Formula; Case; Functional; Remark; Length of the shortest adsorbate-to-surface N-Y bond [angstrom]; Length of the shortest adsorbate-to-surface Ta-F bond [angstrom]; Maximum change in Ta–N bond length upon adsorption [angstrom]; Maximum change in C–N bond length upon adsorption [angstrom]; Maximum change in C–H bond length upon adsorption [angstrom]
Ta(NtBu)(NEt2)3 adsorbed on fluorinated bixbyite Y2O3(111), with 3.1 bridging F per nm²; associative (non-dissociative) adsorption at 0.52 nm⁻²; r2SCAN+rVV10; a bond of the surface opens; 2.66; 2.25; 0.121; 0.026; 0.014